First-principles data

Within r²SCAN + spin-orbit coupling, BaSCl (Immm) is found to have a VB spin splitting of 0.00 meV, a valence-band spin-splitting coefficient α of 0.00 eV Å, a conduction-electron spin splitting of 0.00 meV and a spin-splitting coefficient αCB of 0.00 eV Å. Within r²SCAN + spin-orbit coupling, potassium zirconium fluoride (KZrF5) (P-1) is found to have a VB spin splitting of 0.00 meV, a valence-band spin-splitting coefficient α of 0.00 eV Å, a conduction-electron spin splitting of 0.00 meV and a spin-splitting coefficient αCB of 0.00 eV Å. Within r²SCAN + spin-orbit coupling, MoFeSn intermetallic (F-43m) is found to have a VB spin splitting of 120 meV, a conduction-electron spin splitting of 0.00 meV and a spin-splitting coefficient αCB of 0.12 eV Å. CsCuTeBr6 (C2) was studied in r²SCAN + spin-orbit coupling, where its VB spin splitting equals 24 meV and its conduction-electron spin splitting equals 210 meV. Within r²SCAN + spin-orbit coupling, bismuth aluminum selenide (BiAl2Se4) (P4/nnc) is found to have a VB spin splitting of 0.00 meV, a valence-band spin-splitting coefficient α of 0.00 eV Å, a conduction-electron spin splitting of 0.00 meV and a spin-splitting coefficient αCB of 0.00 eV Å. Within r²SCAN + spin-orbit coupling, rubidium copper oxide (Rb7Cu3O8) (P1) is found to have a VB spin splitting of 2 meV and a conduction-electron spin splitting of 0.00 meV. Ruddlesden–Popper Cs2SnI2Cl2 (I4/mmm) was studied in r²SCAN + spin-orbit coupling, where its VB spin splitting equals 0.00 meV, its valence-band spin-splitting coefficient α equals 0.00 eV Å, its conduction-electron spin splitting equals 0.00 meV and its spin-splitting coefficient αCB equals 0.00 eV Å. Within r²SCAN + spin-orbit coupling, Ba3In2O5Cl2 (I4/mmm) is found to have a VB spin splitting of 0.00 meV, a valence-band spin-splitting coefficient α of 0.00 eV Å, a conduction-electron spin splitting of 0.00 meV and a spin-splitting coefficient αCB of 0.00 eV Å. Within r²SCAN + spin-orbit coupling, Li5SbS4 (Immm) is found to have a VB spin splitting of 0.00 meV, a valence-band spin-splitting coefficient α of 0.00 eV Å, a conduction-electron spin splitting of 0.00 meV and a spin-splitting coefficient αCB of 0.00 eV Å. (C2H6OS)(CHBr3) (Cc) was studied in r²SCAN + spin-orbit coupling, where its VB spin splitting equals 3 meV and its conduction-electron spin splitting equals 12 meV. Within r²SCAN + spin-orbit coupling, rubidium lead cadmium chloride (Rb2PbCdCl6) (Fm-3m) is found to have a VB spin splitting of 0.00 meV, a valence-band spin-splitting coefficient α of 0.00 eV Å, a conduction-electron spin splitting of 0.00 meV and a spin-splitting coefficient αCB of 0.00 eV Å. yttrium zirconium oxide (Y2Zr24O51) (Pmm2) was studied in r²SCAN + spin-orbit coupling, where its VB spin splitting equals 0.00 meV and its conduction-electron spin splitting equals 0.00 meV. Cs2PtI2Cl4 (I4/mmm) was studied in r²SCAN + spin-orbit coupling, where its VB spin splitting equals 0.00 meV, its valence-band spin-splitting coefficient α equals 0.00 eV Å, its conduction-electron spin splitting equals 0.00 meV and its spin-splitting coefficient αCB equals 0.00 eV Å. barium strontium niobium oxide (Ba2Sr3Nb10O30) (P1) was studied in r²SCAN + spin-orbit coupling, where its VB spin splitting equals 0.00 meV and its conduction-electron spin splitting equals 3 meV. 2H-CuScO2 was studied in r²SCAN + spin-orbit coupling, where its VB spin splitting equals 0.00 meV, its valence-band spin-splitting coefficient α equals 0.00 eV Å, its conduction-electron spin splitting equals 0.00 meV and its spin-splitting coefficient αCB equals 0.00 eV Å. Within r²SCAN + spin-orbit coupling, LiZnPS4 (I-4) is found to have a VB spin splitting of 0.00 meV and a conduction-electron spin splitting of 0.00 meV. strontium tin oxide (Sr3Sn2O7) (Cmcm) was studied in r²SCAN + spin-orbit coupling, where its VB spin splitting equals 0.00 meV, its valence-band spin-splitting coefficient α equals 0.00 eV Å, its conduction-electron spin splitting equals 0.00 meV and its spin-splitting coefficient αCB equals 0.00 eV Å. Within r²SCAN + spin-orbit coupling, FrCuF4 (P4/mbm) is found to have a VB spin splitting of 0.00 meV, a valence-band spin-splitting coefficient α of 0.00 eV Å, a conduction-electron spin splitting of 0.00 meV and a spin-splitting coefficient αCB of 0.00 eV Å. Within r²SCAN + spin-orbit coupling, Mg4Te3S (Pmm2) is found to have a VB spin splitting of 7 meV, a valence-band spin-splitting coefficient α of 0.24 eV Å and a conduction-electron spin splitting of 0.00 meV. NaSeO2Cl (P21/m) was studied in r²SCAN + spin-orbit coupling, where its VB spin splitting equals 0.00 meV, its valence-band spin-splitting coefficient α equals 0.00 eV Å, its conduction-electron spin splitting equals 0.00 meV and its spin-splitting coefficient αCB equals 0.00 eV Å. C13H9ClN2O2 (P21) was studied in r²SCAN + spin-orbit coupling, where its VB spin splitting equals 0.00 meV and its conduction-electron spin splitting equals 0.00 meV. cesium rubidium cadmium arsenide (Cs2Rb2CdAs2) (R-3m) was studied in r²SCAN + spin-orbit coupling, where its VB spin splitting equals 0.00 meV, its valence-band spin-splitting coefficient α equals 0.00 eV Å, its conduction-electron spin splitting equals 0.00 meV and its spin-splitting coefficient αCB equals 0.00 eV Å. strontium gold scandium telluride (SrAuScTe3) (Pnma) was studied in r²SCAN + spin-orbit coupling, where its VB spin splitting equals 0.00 meV, its valence-band spin-splitting coefficient α equals 0.00 eV Å, its conduction-electron spin splitting equals 0.00 meV and its spin-splitting coefficient αCB equals 0.00 eV Å. Rb3Mg2SnBr9 (P-3m1) was studied in r²SCAN + spin-orbit coupling, where its VB spin splitting equals 0.00 meV, its valence-band spin-splitting coefficient α equals 0.00 eV Å, its conduction-electron spin splitting equals 0.00 meV and its spin-splitting coefficient αCB equals 0.00 eV Å.